First-principles data

Formula	Space group	Case	Method	Result
CdF2	-	sheet, +1.6% uniaxial strain along a shortest lattice vector	RPBE	strain energy 1.151 meV/atom; uniaxial stress as force per unit width (positive for tension) 0.633 N/m
trigonal Mo7CrN8	P3m1, trigonal	biaxially strained by +1.2% in the (0001) plane	DFT (PBEsol)	strain energy 5.019 meV/atom; half-trace of the in-plane stress tensor (compression negative) 6.960 GPa
monoclinic Hf2Ta3NbC6	Pm, monoclinic	biaxially strained by -1% in the (001) plane	MACE-MPA-0 (machine-learned potential)	strain energy 4.846 meV/atom; half-trace of the in-plane stress tensor (compression negative) -6.804 GPa
monoclinic Ge5SnN8	Pm, monoclinic	biaxially strained by +0.5% in the (100) plane	DFT (PBE)	strain energy 0.561 meV/atom; half-trace of the in-plane stress tensor (compression negative) 1.355 GPa